Ti2NbVN4 [No. 160] by BLYP → N(E) within ~0.2 eV of EF 0.506 states/eV per atom